When the Y–Sc complex ($\mathrm{Y_{Zr}}$–$\mathrm{Sc_{Hf}}$) in ordered Hf$_{0.5}$Zr$_{0.5}$O$_2$ (Pc) (polar orthorhombic phase, Hf and Zr in alternate (001) planes, charge -1, spin 1/2, about C1 symmetry, nucleus: Zr with 7 O at 1.99 to 2.27 Å, 3.13 Å from the atom with the most spin) is calculated with HSE06 (remark: this charge is never the stable one; the isotropic part is numerically unsure by about 3 MHz; the isotropic part lacks core polarization), the smallest-magnitude principal value of the ⁹¹Zr hyperfine tensor is 2.00 MHz, the intermediate-magnitude principal value of the ⁹¹Zr hyperfine tensor is 2.47 MHz and the ⁹¹Zr hyperfine interaction tensor eigenvalue of greatest magnitude is 2.56 MHz. We ran HSE06 on the F–Al complex ($\mathrm{F_{O}}$–$\mathrm{Al_{Si}}$) in zircon (ZrSiO$_4$) (charge -1, spin 1/2, about Cs symmetry, nucleus: Zr with 7 O at 2.16 to 2.34 Å and 1 F at 2.25 Å, with the most spin) (remark: hardly checked against measurements for such a metal; much of the isotropic part may be the PAW potential's error; the isotropic part is numerically unsure by about 3 MHz; the orbital term is left out, and may be large; the isotropic part lacks core polarization) and found that its smallest-magnitude principal value of the ⁹¹Zr hyperfine tensor is 139 MHz, its intermediate-magnitude principal value of the ⁹¹Zr hyperfine tensor is 139 MHz and its ⁹¹Zr hyperfine interaction tensor eigenvalue of greatest magnitude is 223 MHz. We ran HSE06 on the Zr–La complex ($\mathrm{Zr_{Al}}$–$\mathrm{La_{Al}}$) in α-Al$_2$O$_3$ (charge 0, spin 1/2, about C3 symmetry, nucleus: Zr with 6 O at 2.08 to 2.13 Å, part of the defect and with the most spin) (remark: hardly checked against measurements for such a metal; much of the isotropic part may be the PAW potential's error; the isotropic part is numerically unsure by about 3 MHz; the orbital term is left out, and may be large; the isotropic part lacks core polarization) and found that its smallest-magnitude principal value of the ⁹¹Zr hyperfine tensor is 38.8 MHz, its intermediate-magnitude principal value of the ⁹¹Zr hyperfine tensor is 91.5 MHz and its ⁹¹Zr hyperfine interaction tensor eigenvalue of greatest magnitude is 91.5 MHz.